Computed values

crystal  case  theory  remark  ¹¹⁵In quadrupolar coupling constant C_Q [MHz]  quadrupole asymmetry parameter η
amorphous InGaZnO4 (a-InGaZnO4)  In atom (bonded to 5 O; to 6 O without the defect; 2.56 Å from the defect) at an O vacancy holding two H (charge 0; as two H on metals; the missing O was bonded to 3 In and 1 Ga; nearest metals Ga at 1.7 Å, In at 2.1 Å, In at 2.3 Å, In at 2.6 Å and Zn at 3.4 Å)  DFT (r2SCAN)  such values missed their lab check, which had only other elements; a learned potential made the glass  144  0.81